As measured, KMgBO3 (P213) has a density of 2.543 g/cm³ (powder, X-ray density, X-ray diffraction).
Task: estimate the r²SCAN result for KMgBO$_{3}$ in P2$_{1}$3, #198.
Answer: crystal density 2.57 g/cm^3, energy above the convex hull of competing phases 1 meV per atom and E$_{coh}$ per atom 5.51 eV/atom

Q: What does r²SCAN give for TaReSi in P$\bar{6}$2m, #189?
A: The crystal density is 14.84 g/cm^3, the energy above the convex hull of competing phases is 22 meV per atom, the E$_{coh}$ per atom is 7.25 eV/atom and the electronic DOS g(E$_{F}$) is 0.73 per eV per atom.